[transition-state theory on optB88-vdW//r²SCAN+rVV10] amorphous SiO2 with 4.1 OH per 100 Å² of surface, reaction O-H* + MoCl5 → O-MoCl4* + HCl at a full inhibitor layer of HCOOH (bound by HCOOH + OH* → CHO2* + H2O; 4.1 per nm²), less one molecule per cell,, surface cell area 1.45 nm², p = 10 Pa (remark: not checked against measurements; one patch of a glass that a learned potential made; the slab has a lower form; with estimated vibrations): log10 of the surface reaction rate constant relative to the adsorbed state, k in s⁻¹, T = 400 °C = 0.1